Calculated properties

SevenNet-0 (machine-learned potential) run on Zr4CdC2As in P-6m2, No. 187 finished: Voigt–Reuss–Hill shear modulus = 46.60 GPa, Hill-averaged Young's modulus = 124.9 GPa, elastic modulus C11 = 188.5 GPa, elastic modulus C12 = 95.54 GPa, elastic modulus C13 = 102.0 GPa, elastic modulus C33 = 193.6 GPa
OFR2 run on Ti8CoIr in P21/m, No. 11, [001], [100] shear strain component = +2.25% finished: density of electronic states g(E) within roughly 0.4 eV on either side of the Fermi level = 1.265 states/eV per atom
HSE06+D3(BJ) run on Hf2TaTe6 in C2/m, No. 12 finished: calculated energy band gap = 0.00 eV
DFT-PBEsol run on TiMnO4 in P21/c, No. 14 finished: formation energy = -2.44 eV atom⁻¹